Computed values

Within ωB97M-V//ωB97X-D3(BJ), gaseous InF3(NCMe) (name: (acetonitrile)trifluoroindium) is found to have a change in the cation's energy on relaxing from the neutral's geometry of -1.24 eV and a change in the anion's energy on relaxing from the neutral's geometry (the anion is in loosely held pieces) of -1.91 eV.
gaseous IF4 (name: iodine tetrafluoride) was studied in ωB97M-V//ωB97X-D3(BJ), where its change in the cation's energy on relaxing from the neutral's geometry equals -1.88 eV and its change in the anion's energy on relaxing from the neutral's geometry equals -1.28 eV.